First-principles data

According to LAK on r2SCAN geometries, an O atom (bonded to 4 Ga; 2.79 Å from the defect) at an O vacancy holding one H (charge +1; as H on metal; the missing O was bonded to 2 Ga and 1 Zn; nearest metals Ga at 1.7 Å, Zn at 3.0 Å, Ga at 3.0 Å, Ga at 3.2 Å and Ga at 3.5 Å) in amorphous Ga-Zn oxide (Ga:Zn = 2:1) (remark: such values missed their lab check; a learned potential made the glass; includes a lasting rearrangement of the glass) has a quadrupole coupling C_Q of ¹⁷O of 3.26 MHz.

At the r2SCAN level, an O atom (bonded to 1 In and 2 Ga; 2.65 Å from the defect) at an O vacancy holding one H (charge -1; as H on metal; the missing O was bonded to 2 In and 2 Ga; nearest metals Ga at 1.6 Å, Ga at 1.7 Å, In at 2.5 Å, In at 2.9 Å and In at 3.5 Å) in amorphous In-Ga-Zn-O (In:Ga:Zn = 3:2:1) (remark: such values missed their lab check; a learned potential made the glass; metals trap two of the electrons, and in HSE06 such forms are almost never as stable as charge +1; includes a lasting rearrangement of the glass) shows a quadrupole coupling C_Q of ¹⁷O of 5.56 MHz and a field-gradient asymmetry η of 0.11.

At the HSE06 on r2SCAN geometries level, an O atom (bonded to 2 Ga and 1 Zn; 3.33 Å from the defect) at an O vacancy holding two H (charge +2; as one H on metal and a hydroxyl; the missing O was bonded to 2 Ga and 1 Zn; nearest metals Ga at 1.9 Å, Ga at 2.2 Å, Zn at 2.6 Å, Ga at 3.0 Å and Ga at 3.6 Å) in amorphous In-Ga-Zn-O (In:Ga:Zn = 1:4:1) (remark: such values missed their lab check; a learned potential made the glass) shows a quadrupole coupling C_Q of ¹⁷O of 5.90 MHz.

At the r2SCAN level, an O atom (bonded to 2 In and 1 Ga; 2.77 Å from the defect) at an O vacancy (charge 0; the missing O was bonded to 2 In and 1 Ga; nearest metals Ga at 1.6 Å, In at 1.7 Å, In at 2.7 Å, In at 2.9 Å and Ga at 3.4 Å) in a-InGaO (In:Ga = 1:2) (remark: such values missed their lab check; a learned potential made the glass; the sign means little, as η is near 1) shows a quadrupole coupling C_Q of ¹⁷O of 5.42 MHz and a field-gradient asymmetry η of 0.92.

At the HSE06 on r2SCAN geometries level, an O atom (bonded to 1 In, 1 Ga and 2 Zn; 3.92 Å from the defect) at an O vacancy (charge 0; the missing O was bonded to 1 In and 2 Zn; nearest metals Zn at 1.9 Å, Zn at 2.0 Å, Ga at 2.7 Å, In at 2.7 Å and Zn at 3.5 Å) in amorphous In-Ga-Zn oxide (In:Ga:Zn = 1:1:2) (remark: such values missed their lab check; a learned potential made the glass) shows a quadrupole coupling C_Q of ¹⁷O of -3.10 MHz.

At the HSE06 on r2SCAN geometries level, an O atom (bonded to 4 In; 2.72 Å from the defect) at an O vacancy holding two H (charge 0; as two H on metals; the missing O was bonded to 3 In; nearest metals In at 1.8 Å, In at 2.3 Å, In at 2.4 Å, In at 3.1 Å and In at 3.3 Å) in a-InZnO (In:Zn = 5:1) (remark: such values missed their lab check; a learned potential made the glass; the sign means little, as η is near 1) shows a quadrupole coupling C_Q of ¹⁷O of 2.45 MHz.

At the r2SCAN level, an O atom (bonded to 3 Ga; 2.38 Å from the defect) at interstitial H (charge +1; as a hydroxyl; nearest metals Ga at 2.4 Å, Ga at 2.4 Å, Ga at 2.5 Å, Ga at 2.9 Å and Zn at 3.1 Å) in a-GaZnO (Ga:Zn = 5:1) (remark: such values missed their lab check; a learned potential made the glass) shows a quadrupole coupling C_Q of ¹⁷O of 6.44 MHz and a field-gradient asymmetry η of 0.20.

At the r2SCAN with semicore states level, an O atom (bonded to 1 In and 2 Ga at 1.85 to 2.30 Å) in a-InGaO (In:Ga = 2:1) (undefected host, quenched structure no. 5) (remark: such values missed their lab check; a learned potential made the glass) shows a quadrupole coupling C_Q of ¹⁷O of 5.03 MHz.

According to HSE06 on r2SCAN geometries, an O atom (bonded to 3 In; 3.04 Å from the defect) at an O vacancy (charge +2; the missing O was bonded to 3 In and 1 Zn; nearest metals In at 2.3 Å, Zn at 2.4 Å, In at 2.7 Å, In at 2.8 Å and In at 3.0 Å) in a-InZnO (In:Zn = 2:1) (remark: such values missed their lab check; a learned potential made the glass; includes a lasting rearrangement of the glass) has a quadrupole coupling C_Q of ¹⁷O of 6.20 MHz.

At the LAK on r2SCAN geometries level, an O atom (bonded to 1 Ga and 3 Zn at 1.82 to 2.11 Å) in amorphous InGaZnO4 generated with a cooling rate of 3 K/ps (undefected host, quenched structure no. 6) (remark: such values missed their lab check; a learned potential made the glass; the sign means little, as η is near 1) shows a quadrupole coupling C_Q of ¹⁷O of 2.27 MHz.

According to r2SCAN, an O atom (bonded to 4 Zn; 2.55 Å from the defect) at an O vacancy (charge +2; the missing O was bonded to 1 In and 3 Zn; nearest metals Zn at 1.9 Å, Zn at 2.3 Å, In at 2.3 Å, Zn at 2.6 Å and Zn at 2.9 Å) in a-InZnO (In:Zn = 1:2) (remark: such values missed their lab check; a learned potential made the glass) has a quadrupole coupling C_Q of ¹⁷O of 3.30 MHz and a field-gradient asymmetry η of 0.16.

According to LAK on r2SCAN geometries, an O atom (bonded to 3 In and 1 Ga; to 2 In and 1 Ga without the defect; 2.31 Å from the defect) at an O vacancy (charge +2; the missing O was bonded to 2 In and 1 Ga; nearest metals Ga at 1.8 Å, In at 2.0 Å, In at 2.5 Å, In at 3.4 Å and Zn at 3.5 Å) in amorphous In-Ga-Zn-O (In:Ga:Zn = 3:1:1) (remark: such values missed their lab check; a learned potential made the glass; includes a lasting rearrangement of the glass) has a quadrupole coupling C_Q of ¹⁷O of 1.89 MHz.

According to LAK on r2SCAN geometries, an O atom (bonded to 1 Ga and 2 Zn at 1.83 to 1.90 Å) in amorphous Ga-Zn oxide (Ga:Zn = 1:2) (defect-free, quenched sample 6) (remark: such values missed their lab check; a learned potential made the glass) has a quadrupole coupling C_Q of ¹⁷O of 4.03 MHz.

At the r2SCAN with semicore states level, an O atom (bonded to 2 Ga and 1 Zn at 1.84 to 1.95 Å) in a-GaZnO (Ga:Zn = 1:1) (undefected host, quenched structure no. 6) (remark: such values missed their lab check; a learned potential made the glass) shows a quadrupole coupling C_Q of ¹⁷O of 4.45 MHz.

According to LAK on r2SCAN geometries, an O atom (bonded to 1 In, 1 Ga and 2 Zn; 3.65 Å from the defect) at interstitial H (charge +1; as a hydroxyl; nearest metals Zn at 2.4 Å, Zn at 2.4 Å, In at 2.6 Å, Ga at 2.7 Å and In at 2.9 Å) in amorphous In-Ga-Zn oxide (In:Ga:Zn = 5:1:6) (remark: such values missed their lab check; a learned potential made the glass) has a quadrupole coupling C_Q of ¹⁷O of -2.99 MHz.

According to HSE06 on r2SCAN geometries, an O atom (bonded to 2 In and 1 Zn; to 2 In and 2 Zn without the defect; 2.73 Å from the defect) at an O vacancy holding one H (charge -1; as H on metal; the missing O was bonded to 1 In, 1 Ga and 1 Zn; nearest metals Zn at 1.5 Å, In at 2.1 Å, Ga at 2.5 Å, Zn at 3.3 Å and Zn at 3.4 Å) in amorphous In-Ga-Zn-O (In:Ga:Zn = 5:1:3) (remark: such values missed their lab check; a learned potential made the glass; it may ionize in a larger cell; metals trap two of the electrons, and in HSE06 such forms are almost never as stable as charge +1) has a quadrupole coupling C_Q of ¹⁷O of 6.09 MHz.